DFT results

Q: What does hybrid DFT (HSE06) give for Ga on Si's site next to Sn on Si's site in α-quartz SiO2 in P3221 (in its lowest form at each charge) (remark: the pair may not be bound; not checked against measurements)?
A: The relaxation volume at charge -1, Fermi level at the top of the valence band is 22.3 Å3, the relaxation volume ΔV_rel of the -1 charge state, Fermi energy at the conduction band edge is 5.5 Å3, the change in formation energy per unit tensile biaxial strain in the (001) plane for charge state -1 with the Fermi level at the valence band maximum is -98 meV/%, the dE_f/dε for uniaxial stress ∥ [100] (ε > 0 in tension, q = -1, EF = E_VBM, min. over orientations) is -73 meV/% and the maximum strain derivative of the defect formation energy over orientations, uniaxial tension along [100], charge state -1, Fermi level at the VBM is -23 meV/%.

Task: estimate the r2SCAN ΔSCF on r2SCAN+rVV10 geometries result for an Al atom (in C2H6Al; bonded to 2 C, and to 2 O of the surface) of the adsorbed product of the step O-H* + AlMe3 → O-AlMe2* + CH4 on hydroxylated bixbyite Y2O3(111) substrate with 3.1 × 10¹⁴ bridging OH groups/cm² (adsorbed at a surface density of 0.52 × 10¹⁴ per cm²) (remark: not checked against measurements; the product may have lower forms).
Answer: Al 2p3/2 CLS (ref. Al bonded to 3 C in TMAl gas) -2.75 eV, initial-state contribution to the Al 2p3/2 core-level binding-energy shift relative to Al bonded to 3 C in gaseous AlMe3 -1.63 eV and final-state (screening) contribution to the Al 2p3/2 core-level shift relative to Al bonded to 3 C in gaseous AlMe3 -1.12 eV

Q: What does ωB97M-V/SMD//B3LYP-D4 give for the aqueous YCl2(H2O)-OY(OH)2(H2O) + H2O2 reaction (Y–O cleaved, etchant O–O bond preserved, Y2O3 cluster model) (3 additional explicit water molecules, 1 M etchant, pathway in which the metal first binds the incoming group) (remark: this method missed its lab check; a structure keeps a stray imaginary mode; includes the metal's uptake of water; the metal may hold too few waters; forms with a further bridge, which can be much lower, were left out)?
A: The ΔG(INT1) at 25 °C relative to separated reactants (scissile bond intact, incoming non-water ligand coordinated to the metal) is -115.1 kJ mol⁻¹.

Task: estimate the DFT (r2SCAN) result for an O atom (bonded to 4 In; 3.85 Å from the defect) at an O vacancy holding two H (charge 0; as two H on metals; the missing O was bonded to 1 In and 2 Ga; nearest metals Ga at 2.0 Å, Ga at 2.1 Å, In at 2.4 Å, In at 2.9 Å and Ga at 3.6 Å) in In-Ga-O in the amorphous phase (In:Ga at. ratio 2:1) (remark: such values missed their lab check; a learned potential made the glass; the sign means little, as η is near 1).
Answer: C_Q(¹⁷O) 1.78 MHz and quadrupolar asymmetry 0.94